DFT results

NiFeSi (Cmcm, orthorhombic) was studied in PBE (remark: not the ground state; doubtful: it includes the strain energy of another functional's geometry), where its ΔE_mix vs. I4/mmm Fe2Si and I4/mmm Ni2Si equals 59.40 meV/atom.